Computed values

According to PBEsol, Cd$_2$ZnV [P4/mmm, #123] has a cell volume per atom of 16.6 Å³ per atom.
According to r2SCAN, Sn$_2$AuCo$_3$ [P$\bar{3}$m1, #164] (collinear AFM, moments changing sign from one (11$\bar{2}$0) plane to the next) has a net spin moment of 0.00 μB per atom.
At the r2SCAN level, AgCr$_2$S$_4$ [Fd$\bar{3}$m, #227] (↑↑↓↓ spin order) shows a largest single-site spin moment (m$_{max}$) of 2.685 μB and an energy relative to the ferromagnetically initialized state of 123.8 meV per Cr atom.
At the HSE06 level, pyrite-type SiN$_2$ (under uniaxial strain of -1.2% in the [001] direction) shows a calculated density of 4.353 g/cc, an average nearest-neighbor distance of 1.589 Å, a shortest N–neighbor distance in the first coordination shell of 1.452 Å, a longest N–X distance (X = first-shell neighbor) of 1.452 Å and an average lateral strain of 0.188 %.
According to MACE-MPA-0 (machine-learned potential), PdFe$_3$Ir$_3$ [Cmcm, #63] (remark: without LO-TO splitting) has a top zone-centre optical mode of 224 cm⁻¹.
At the N12 level, C6FI2N3O6 [C2] shows an orientationally averaged effective hole mass (harmonic average) of 4.258 m₀.
According to HSE12, PtN$_2$O$_2$ [R$\bar{3}$m, #166] has a calculated energy band gap of 3.80 eV.
According to r2SCAN+D3(BJ), Sn$_2$HfS$_2$Se$_4$ [Cm, #8] (under uniaxial strain of +2.4% in the [010] direction) has a strain energy of 4.801 meV atom⁻¹ and a tension-positive uniaxial stress of 2.527 GPa.
According to LDA, AlCr$_2$ [P$\bar{3}$m1, #164] (ferromagnetic alignment) has a net spin moment of 0.00 μB per atom.
According to PET-OMat-S (machine-learned potential), Zn$_2$TlRbAs$_2$ [P$\bar{3}$m1, #164] has a formation energy per atom of -0.27 eV per atom.
At the PBEsol level, Pb6CdSe7 [I4/mmm] shows a formation energy per atom of -0.52 eV per atom.
According to PBEsol, PdCo$_3$ [P$\bar{6}$m2, #187] has an orbital magnetic moment of the most magnetic element of 0.087 μB.